{"formula": "HfNbFeSi₂", "sg": "C2/m", "xc": "r2SCAN", "remark": "metallic, and in good metals electrons carry most of the heat", "bulk over shear modulus": 1.61, "longitudinal sound speed [km/s]": 6.08, "transverse sound speed [km/s]": 3.54, "mean sound speed [km/s]": 3.93, "Debye temperature [K]": 475, "minimum lattice thermal conductivity [W/(m K)]": 1.2}
{"formula": "Sc₅CoIn₄", "sg": "P4/mmm", "xc": "r2SCAN", "electrons per atom (filled shells, Sc 3d)": 1.9, "band centre from the Fermi level (filled shells, Sc 3d) [eV]": -1.63, "electrons per atom (filled shells, Co 3d)": 7.8, "band centre from the Fermi level (filled shells, Co 3d) [eV]": -2.31, "electrons per atom (filled shells, In 5s)": 1.2, "band centre from the Fermi level (filled shells, In 5s) [eV]": -5.97}
{"formula": "Ba₃Sn₅", "sg": "Fdd2", "xc": "r2SCAN", "states at the Fermi level per eV per atom of its element (Ba 5d)": 0.28, "states at the Fermi level per eV per atom of its element (Sn 5s)": 0.010, "states at the Fermi level per eV per atom of its element (Sn 5p)": 0.30}
{"formula": "La₅Ir₂AuIn₂", "sg": "P4/mbm", "xc": "r2SCAN", "volume [Å³/atom]": 28}